Calculated properties

According to r²SCAN, orthorhombic SrIrO$_3$ has a phonon free energy F$_{ph}$(50 K) of 55 meV/atom, a phonon free energy F$_{ph}$(100 K) of 53 meV/atom, a phonon free energy F$_{ph}$(200 K) of 41 meV/atom, a phonon free energy F$_{ph}$(298 K) of 20 meV/atom, a phonon free energy F$_{ph}$(600 K) of -80 meV/atom and a phonon free energy F$_{ph}$(1000 K) of -270 meV/atom.
According to r2SCAN+rVV10, NaNdSe2 [R-3m] has a phonon free energy F$_{ph}$(50 K) of 23 meV/atom, a phonon free energy F$_{ph}$(100 K) of 18 meV/atom, a phonon free energy F$_{ph}$(200 K) of -6 meV/atom, a phonon free energy F$_{ph}$(298 K) of -41 meV/atom, a phonon free energy F$_{ph}$(600 K) of -193 meV/atom and a phonon free energy F$_{ph}$(1000 K) of -455 meV/atom.
At the r²SCAN level, BaPb3-type YAl$_3$ shows a phonon free energy F$_{ph}$(50 K) of 41 meV/atom, a phonon free energy F$_{ph}$(100 K) of 39 meV/atom, a phonon free energy F$_{ph}$(200 K) of 26 meV/atom, a phonon free energy F$_{ph}$(298 K) of 3 meV/atom, a phonon free energy F$_{ph}$(600 K) of -107 meV/atom and a phonon free energy F$_{ph}$(1000 K) of -313 meV/atom.
According to r²SCAN, Ca3Ga2Si3O12 [Ia-3d] has a phonon free energy F$_{ph}$(50 K) of 83 meV/atom, a phonon free energy F$_{ph}$(100 K) of 83 meV/atom, a phonon free energy F$_{ph}$(200 K) of 77 meV/atom, a phonon free energy F$_{ph}$(298 K) of 65 meV/atom, a phonon free energy F$_{ph}$(600 K) of -4 meV/atom and a phonon free energy F$_{ph}$(1000 K) of -148 meV/atom.
At the r²SCAN level, AgInSnS$_4$ [No. 74] shows a phonon free energy F$_{ph}$(50 K) of 34 meV/atom, a phonon free energy F$_{ph}$(100 K) of 30 meV/atom, a phonon free energy F$_{ph}$(200 K) of 11 meV/atom, a phonon free energy F$_{ph}$(298 K) of -18 meV/atom, a phonon free energy F$_{ph}$(600 K) of -150 meV/atom and a phonon free energy F$_{ph}$(1000 K) of -384 meV/atom.
At the r²SCAN level, Nb$_4$N$_5$ [No. 87] shows a phonon free energy F$_{ph}$(50 K) of 69 meV/atom, a phonon free energy F$_{ph}$(100 K) of 68 meV/atom, a phonon free energy F$_{ph}$(200 K) of 60 meV/atom, a phonon free energy F$_{ph}$(298 K) of 45 meV/atom, a phonon free energy F$_{ph}$(600 K) of -37 meV/atom and a phonon free energy F$_{ph}$(1000 K) of -201 meV/atom.
According to r2SCAN+rVV10, Ba$_4$OBr$_6$ [No. 186] has a phonon free energy F$_{ph}$(50 K) of 19 meV/atom, a phonon free energy F$_{ph}$(100 K) of 11 meV/atom, a phonon free energy F$_{ph}$(200 K) of -19 meV/atom, a phonon free energy F$_{ph}$(298 K) of -61 meV/atom, a phonon free energy F$_{ph}$(600 K) of -234 meV/atom and a phonon free energy F$_{ph}$(1000 K) of -522 meV/atom.
At the r²SCAN level, PdP2O6 [Pmna] shows a phonon free energy F$_{ph}$(50 K) of 98 meV/atom, a phonon free energy F$_{ph}$(100 K) of 97 meV/atom, a phonon free energy F$_{ph}$(200 K) of 90 meV/atom, a phonon free energy F$_{ph}$(298 K) of 77 meV/atom, a phonon free energy F$_{ph}$(600 K) of 7 meV/atom and a phonon free energy F$_{ph}$(1000 K) of -136 meV/atom.